Computed values

| formula | space group | case | functional | remark | result |
|---|---|---|---|---|---|
| Rh12CoNi3 | P4/mmm, No. 123 | Ir_Rh (site 1 of 5), doped with 8.33% iridium | LDA (VWN) | doubtful | net spin moment of the cell 6.986 μB |
| Lu2S2Te | Immm | P substituting for S, 1 in 10 | PBEsol | doubtful: the moment doesn't fit the electron count, so bands are partly filled on this k-mesh | net spin moment of the cell 0.878 μB; largest spin moment on one atom 0.245 μB |